First-principles data

Compound  Case  Method  Remark  Energy relative to the bulk rutile (P42/mnm) phase and free NH3 and H2O at 0 K [meV per cation]  Total energy of the uncleaved crystal relative to that of bulk rutile (space group P42/mnm) [meV per cation]
a free-standing (100) film of 6 cation layers cut from brookite (Pbca) TiO2  indexed on a 9.2 × 5.4 × 5.1 Å cell, with 1 × (3 O replaced by 2 N) on each face per 28 Å² cell  r2SCAN on r2SCAN+rVV10 geometries  not checked against measurements; these methods wrongly put other TiO2 phases below rutile  1077.8  -28.7